Computed values

Task: estimate the HSE06 result for Ge on Si's site next to interstitial H in beta-Si3N4 (P63/m) (in its lowest form at each charge) (remark: not checked against measurements).
Answer: relaxation volume (charge state +1, electron reservoir at the VBM) 6.0 Å³, relaxation volume at charge +1, Fermi level at the bottom of the conduction band 8.2 Å³, biaxial strain coefficient of the formation energy ((001) plane, tensile strain positive) in charge state +1, Fermi energy at the valence-band maximum -167 meV/%, strain sensitivity of the defect formation energy under [100] uniaxial tensile stress, signed minimum over orientations (q = +1, Fermi level at VBM) -57 meV/% and maximum strain derivative of the defect formation energy over orientations, uniaxial tension along [100], charge state +1, Fermi level at the VBM -38 meV/%

Task: estimate the r2SCAN+rVV10 result for a cluster of 6 In atoms on a 1L h-BN sheet (lowest form found, unreacted with the surface) (remark: this method missed its lab check).
Answer: island binding energy per atom with respect to well-separated adatoms (> 0 if bound) 1.40 eV, binding energy of one atom to the rest of the adsorbed cluster, relative to an isolated adatom (positive if bound) 2.23 eV, cohesive energy per atom of the adsorbed cluster, including its bonding to the surface, vs. free atoms (positive = bound) 1.72 eV, energy to split into supported clusters of 4 and 2 atoms 2.47 eV and energy to split into supported clusters of 3 and 3 atoms 3.04 eV

Task: estimate the r2SCAN result for interstitial hydrogen in amorphous indium gallium zinc oxide (In:Ga:Zn = 3:1:1) (charge +1, as a hydroxyl whose O is bonded to Ga at 2.05 Å, In at 2.22 Å, In at 2.46 Å, with the next O 1.58 Å from H) (remark: a learned potential made the glass; this method's wavenumbers just missed their lab check).
Answer: harmonic O–H stretch wavenumber 2760 1/cm, r(O–H) 1.015 Å and Bader atomic charge of H 0.63 e

Task: estimate the r2SCAN+rVV10 result for rutile-phase TiO₂ ((001) film at +1% biaxial strain, space group I212121, the ideal rutile cell's axes a ≤ b) (remark: not checked against measurements; its symmetry isn't settled).
Answer: lattice parameter along the a axis 4.630 Å, lattice parameter b 4.630 Å, lattice parameter c 2.934 Å and cell volume divided by the number of formula units 31.45 Å³

Task: estimate the r2SCAN + T-matrix and Boltzmann transport result for Cl on As's site in zinc-blende InAs (F-43m) (charge +2, no free-carrier scattering) (remark: this method missed its lab check on dopants that give free carriers; the defect's scattering is probably a little low; the host's gap nearly or wholly closes in this functional).
Answer: critical defect concentration for a 10% drop in κL at 300 K 4e+18 cm^-3 and critical defect concentration for a 50% drop in κL at 300 K 7.3e+19 cm^-3

Task: estimate the r2SCAN+rVV10 result for a C atom (bonded to 2 H, and to O and Al of the surface) of intact adsorbed CH2 on OH-terminated amorphous Al₂O₃ (7.2 OH nm⁻²) (coverage 0.90 per nm²) (remark: one small patch, and a learned potential made the glass; the surface is metastable, as it has a lower form; at best metastable, as a reacted form is lower; a bond of the surface opens).
Answer: internuclear distance of the carbon-hydrogen bond 1.09 Å, C–O(surf) bond length 1.50 Å, C–Al(surf) bond length 2.01 Å and height above the topmost non-hydrogen atom of the adsorbate-free surface -0.4 Å

Q: What does r2SCAN + spin-orbit coupling + Boltzmann transport with a constant mean free path give for cubic Ta₃Al₂C (P4₁32) (r2SCAN structure) (remark: not checked against measurements)?
A: The orbital contribution to the transverse MR ratio (3-axis avg., B·λ = 100 T·nm) is 4.8 %, the orbital contribution to the transverse MR ratio (3-axis avg., B·λ = 1000 T·nm) is 150 %, the orbital Δρ/ρ (B ∥ I, three-axis average, Bℓ = 100 T nm) is 1.7 % and the orbital Δρ/ρ (B ∥ I, three-axis average, Bℓ = 1000 T nm) is 21 %.

Q: What does PBEsol give for diffusion of the interstitial N in bulk CsCl-type RuAl (remark: not checked against measurements)?
A: The barrier to migration is 1.80 eV.

Task: estimate the transition-state theory on r2SCAN+rVV10 result for the reaction [C4H9S]* + MoOF4 → F* + [C4H9S]MoOF3* at a full inhibitor layer of butanethiol (bound by BuSH → C4H9S* + ½ H2; 5.6 per nm²) on bare (100) face of TiN (1.78 nm² cell, gas at 10 Pa) (remark: not checked against measurements; from a constrained structure, not a true saddle; in the adsorbed product the ligand only bridges to the surface; other bonds change too; the reference layer relaxed to a lower form; the top may be a constrained point on the way into the layer; with estimated vibrations).
Answer: log10 of the backward rate constant (s⁻¹) at 400 °C -2.7

Task: estimate the r2SCAN+rVV10 result for layered hexagonal Al₀.₇₅Sc₀.₂₅N kept flat, O substituting on 12.5% of the anion sites, with vacancies on 4.17% of the cation sites compensating (stress-free, one quasi-random Al34Sc12N42O6 cell).
Answer: effective coordination number of oxygen 3.5 and mean O bond length 1.949 Å

Q: What does PBEsol give for TiO₂ (rutile phase, 8-f.u. supercell, 5 Ti replaced with Ge) (one quasi-random cell, stress-free, space group Immm, the ideal rutile cell's axes a ≤ b) (remark: the same calculation in r2SCAN+rVV10 missed its lab check; undoped rutile TiO2 comes out much too soft)?
A: The frequency of the soft mode polarized along a is 61 1/cm, the frequency of the soft mode polarized along b is 61 1/cm, the c-axis soft-mode frequency is 376 1/cm, the ratio of the soft-mode dielectric strength to the ionic permittivity along a is 0.23, the Δε_soft/ε_ion along b is 0.23 and the c-axis soft-mode contribution normalized to the c-axis ionic dielectric constant is 0.87.

Q: What does r2SCAN give for the (C_O + Gaᵢ) complex in beta-Ga₂O₃ (charge +3, on the Ga site with 4 O at 1.84 to 1.87 Å and the O site with 3 Ga at 1.84 to 1.94 Å)?
A: The Ga Bader charge (one atom, 3.9 Å from the defect center) is 1.92 e and the O Bader charge (one atom, 4.4 Å from the defect center) is -1.30 e.

Task: estimate the PBE0-D3(BJ)/SMD//B3LYP-D4 result for the scission of the Si-N bond of Si(NH₂)F₂-NHSiH₃ (a Si3N4 model cluster) by OH⁻ in aqueous solution (3 further explicit waters, etchant at 1 mol/L, associative path) (remark: this method missed its lab check).
Answer: ΔG(separated reactants → product complex) at 25 °C -54.8 kJ mol⁻¹

Q: What does PBEsol give for Ca,O-codoped wurtzite AlN with 8.33% of the cation sites occupied by Ca and 8.33% of the anion sites by O (stress-free, one quasi-random Al44Ca4N44O4 cell, single domain) (remark: not checked against measurements)?
A: The elastic stiffness C11 is 331 GPa, the elastic stiffness C12 is 136 GPa, the elastic stiffness C13 is 109 GPa, the elastic stiffness C33 is 292 GPa and the elastic stiffness C44 is 98 GPa.

Task: estimate the DD-RSH-CAM result for the point defect Znᵢ in orthorhombic HfZrO₄ (Cmmm) (remark: a lower state may be missing; a further charge may be stable; this method missed its lab check).
Answer: upper limit of the stable charge-state range 2 e and lower limit of the stable charge states 0.00 e

Task: estimate the r2SCAN on HSE06 geometries result for P on O's site in wurtzite ZnO (P63mc) (charge 0, spin 1/2, about C1 symmetry, nucleus: P with 4 Zn at 2.26 to 2.29 Å, part of the defect and with the most spin) (remark: the isotropic part lacks core polarization).
Answer: isotropic ³¹P hyperfine coupling constant 117 MHz and dipolar ³¹P hyperfine coupling T (A∥ = A_iso + 2T) 195 MHz

Q: What does r2SCAN with semicore states give for an O atom (bonded to 1 In and 2 Zn at 1.93 to 2.05 Å) in a-In–Ga–Zn–O with cation ratio In:Ga:Zn = 3:1:2 (defect-free, quenched sample 6) (remark: such values missed their lab check; a learned potential made the glass)?
A: The ¹⁷O quadrupolar coupling constant C_Q is 2.94 MHz.

Q: What does r2SCAN ΔSCF on HSE06 geometries give for an O atom (bonded to 2 Si at 1.60 to 1.68 Å with an angle of 154°; 2.5 Å from the defect's centre; 0.3 Å into the amorphous SiO2 from the interface) at a regular Si-Si bond with added F (charge -1; 1.2 Å into the Si from the interface) in a stack of model of the nitrided Si(001)–SiO₂ interface (remark: atoms' shifts narrowly missed their lab check; one small model of the interface; atoms move off their sites)?
A: The O 1s core-level shift (CLS) referenced to the same atom in the defect-free cell is -0.75 eV.

Q: What does r2SCAN+rVV10 give for the reaction Hf(NMe2)4 → C8H23HfN4* + H* (by C-H scission; Hf(NMe2)4 = tetrakis(dimethylamido)hafnium) at a full inhibitor layer of methanesulfonic acid (bound by MeSO3H → CH3SO3* + ½ H2; 5.7 per nm²) on clean ruthenium (0001) surface (1.57 nm² cell) (remark: not checked against measurements; an inhibitor lifts off the surface, over an unknown barrier; includes a rearrangement of the surface; the inhibitors move aside, over an unknown barrier)?
A: The apparent barrier (transition state vs. separated reactants) is 0.21 eV, the activation energy from the adsorbed state is 0.92 eV and the ΔETS = ETS(with inhibitor) − ETS(without inhibitor), best site on each surface is 3.79 eV.

Task: estimate the rev-vdW-DF2 result for CH₃C on CsCl-type RuSi(110) with mixed Ru/Si termination (0.97 nm² cell) (remark: a forced packing, past saturation).
Answer: work function at an adsorbate density of 11.3 nm⁻² 3.28 eV, average Bader charge per adsorbate at a coverage of 11.3 nm⁻² -1.12 e, work function at an adsorbate density of 12.3 nm⁻² 3.14 eV and average Bader charge per adsorbate at a coverage of 12.3 nm⁻² -1.11 e

Task: estimate the r2SCAN+rVV10 result for a free-standing (011) slab of monoclinic (P21/c) HfO₂ with 8 cation layers (with 5 H2O taken up on each face per 37 Å² cell) (remark: not checked against measurements).
Answer: tensile surface stress along the 5.09 Å in-plane lattice vector (compression negative) 0.25 N/m, transverse surface stress (90° to the 5.09 Å cell axis, tensile > 0) -0.01 N/m and magnitude of the surface stress fxy (x along the 5.09 Å cell edge) 0.13 N/m

Task: estimate the r2SCAN+rVV10 with PBEsol's Born charges and ε∞ result for rutile TiO2 with 4 Al for Ti and 2 O vacancies in 8 formula units (lowest arrangement found, stress-free, space group P1, the ideal rutile cell's axes a ≤ b, single domain at 0 K and fixed strain) (remark: this method missed its lab check; the rutile cell is probably only metastable; undoped rutile TiO2 comes out much too soft).
Answer: b-axis relative permittivity between −1 and +1 MV/cm 26.2, ΔPb at 1 MV/cm (stiffer polarity) 2.20 μC/cm2, energy stored per unit volume in a 1 MV/cm field along the stiffer of the ±b directions 1.09 J/cm³, b-axis polarization induced by a 1 MV/cm field of the softer polarity 2.25 μC/cm2 and energy storage density at 1 MV/cm along b, in the softer direction 1.13 J/cm³

Task: estimate the r2SCAN result for chlorine at the coincidence-site-lattice interface between copper (111) and tantalum-terminated rock-salt TaN(111) (most stable site, one solute atom per 0.72 nm², matched at 13:9 surface cells, rotated by 13.9°, TaN strained by -2.3% and -2.3%) (remark: an idealized interface, with no sites tried inside the TaN; the partner has distorted).
Answer: nearest Cu neighbor distance of the Cl solute 2.33 Å, nearest Ta neighbor distance of the Cl solute 2.47 Å, net Bader charge of the Cl solute -0.73 e, Hirshfeld magnetic moment on the Cl solute atom 0.00 Bohr magnetons and Voronoi volume of the Cl solute 11.6 Å³

Task: estimate the rev-vdW-DF2//r2SCAN+rVV10 result for the etch step (*O)Si(OH)3 + HCOOH(g) → *OH + Si(OCHO)(OH)3(g) (HCOOH breaking the last Si-O back bond; once the site has reacted with 2 H2O) on amorphous SiO2 with 4.1 OH per nm² (at the Si that starts bonded to O at 1.61, O at 1.61, O at 1.63 and O at 1.65 Å, whose 1.63 Å bond breaks, 1.45 nm² cell) (remark: r2SCAN+rVV10 missed its lab check on barriers; a higher saddle may lie on the way; one patch of a glass that a learned potential made; one site of one small amorphous model; the surface is metastable, as it has a lower form).
Answer: activation barrier relative to the adsorbed reactants 1.73 eV, E(TS) − E(separated reactants) 0.84 eV, Ea,rev (from adsorbed products) 1.24 eV and overall Ea (max. rise from any state to a later one, incl. desorption) 1.73 eV

Task: estimate the r2SCAN + Landauer transport result for interstitial C impurity at an asymmetric Σ27 grain boundary in fcc Rh, (1 4̄ 1)/(1̄1 4̄ 5), misorientation 35.4° (site ranked 2 of 129 from the most stable by a learned potential, 1.09 solute atoms per nm²) (remark: this method missed its lab check on pure metals' clean boundaries).
Answer: impurity-induced excess boundary resistance (resistance × area) 0.008 fΩ m², area-normalized resistance 0.453 fΩ m², mean electron reflection probability for incidence from the (1 4̄ 1) grain 51.8 %, mean electron reflection probability for incidence from the (1̄1 4̄ 5) grain 51.4 % and Landauer conductance divided by cross-sectional area 1.139 ×10¹⁵ S/m²

Task: estimate the r2SCAN+rVV10 result for SiCl₄ at the mono-H-terminated Si(110) surface, one H per topmost Si (coverage 0.80 per nm², intact).
Answer: shortest nonbonded Cl···H distance between adsorbate Cl and surface H 3.12 Å and largest Δd(Si-Cl) on adsorption 0.001 Å

Task: estimate the HSE06 (relaxed in HSE06) result for substitutional Cl at the O site in low-density amorphous InGaZnO₄ (ρ = 4.75 g/cm³) (at an O site originally bonded to Zn at 1.95 Å, Zn at 2.00 Å, Zn at 2.05 Å, In at 2.06 Å) (remark: a learned potential made the glass; not checked against measurements; one site in one model; includes a lasting rearrangement of the glass).
Answer: (-/+) charge transition level below the CBM -0.11 eV

Task: estimate the ωB97M-V//ωB97X-D3(BJ) result for gas-phase negative ion formation via e⁻ + IrOCl₄ → IrOCl₃⁻ + Cl (remark: not checked against measurements; a ground state's spin is unsure).
Answer: thermochemical threshold Eth(0 K) -2.57 eV

Task: estimate the r2SCAN on r2SCAN+rVV10 geometries result for a C atom (in C2H5O; bonded to 3 H and C) of reacted SiMe3(OEt) (split into C3H9Si (on O) and C2H5O (on Mo)) on O(2×1)/Mo(110) with threefold-hollow adsorption at θ_O = 0.5 (coverage 0.89 per nm²) (remark: other products may be lower).
Answer: Bader charge on C in the ground state 0.00 e, final-state Bader charge of C, including the core-hole charge -1.16 e and Bader electron gain ΔN of the adsorbate in response to core ionization (overestimates the transferred charge) 0.31

Task: estimate the r2SCAN ΔSCF on r2SCAN+rVV10 geometries result for an N atom (bonded to 2 C and Si, and to W of the surface) of intact adsorbed SiMe3(NMe2) on bare W(110) (coverage 0.88 per nm²) (remark: not checked against measurements).
Answer: N 1s core-level shift vs. N bound to 2 C and Si in gas-phase DMATMS after adding the work function of the adsorbate-free surface 0.80 eV, initial-state component of the N 1s chemical shift with respect to N with one Si and 2 C neighbours in N,N-dimethyltrimethylsilylamine vapour, after addition of the pre-adsorption surface work function 3.30 eV and N 1s XPS shift, final-state part (ref. N bonded to 2 C and 1 Si in SiMe3(NMe2) gas, Φ of adsorbate-free surface added) -2.50 eV

Task: estimate the rev-vdW-DF2//r2SCAN+rVV10 result for the reaction NH3(g) → NH2* + H* (dissociative adsorption) at two neighbouring atoms of a step's edge (bare Si and bare Si) on 4H-SiC(0001̄) with bilayer-height steps and H termination away from the reaction site (2.62 nm² cell) (remark: r2SCAN+rVV10 missed its lab check on barriers; a spin crossing wasn't calculated).
Answer: activation barrier relative to the adsorbed state 0.02 eV and reverse barrier 2.16 eV

Task: estimate the scalar-relativistic LDA result for a two-atom system of uncharged Sc and Rb in free space (lowest electronic state found, classical scattering by the repulsive part of the potential, by centre-of-mass energy) (remark: not checked against measurements).
Answer: MTCS at 100 eV 4.28 Å², MTCS at 300 eV 2.52 Å², MTCS at 1000 eV 1.25 Å² and MTCS at 3000 eV 0.604 Å²